DFT results

Q: What does DFT-r2SCAN give for an O atom (bonded to 4 Zn; 3.91 Å from the defect) at interstitial H (charge -1; as a hydroxyl; nearest metals Ga at 2.4 Å, Zn at 2.6 Å, In at 2.8 Å, Ga at 3.1 Å and Zn at 3.3 Å) in amorphous form of InGaZnO₄ (remark: not checked against measurements; a learned potential made the glass; metals trap two of the electrons, and in HSE06 such forms are almost never as stable as charge +1; includes a lasting rearrangement of the glass; without the cell's charged background, about 0.2 eV higher per unit of positive charge; with the core hole its sign may differ)?
A: The initial-state O 1s binding-energy shift (relative to its element's mean in the defect-free film) is 0.01 eV and the initial-state O 1s binding-energy shift (relative to the same atom without the defect) is -0.02 eV.